Crystal, Space group, Functional, Remark, E_f [eV atom⁻¹]
ZnAu3Y4, P4/mmm, HSE06, -, -0.78
NbVRu3Si2, R3m, mBEEF, doubtful: it includes the strain energy of another functional's geometry, -0.63
monoclinic Nb6C5, -, PBEsol, -, -0.70
SnAgAs, C2, PBEsol, -, 0.09
Lu2TeS, R3m, LDA, -, -1.69
CuNiY, Pmma, rSCAN, doubtful: it includes the strain energy of another functional's geometry, -0.31
Sn3ZrSe8, P-3m1, rev-vdW-DF2, -, -0.55
Sn5Se7, C2/m, r2SCAN, -, -0.41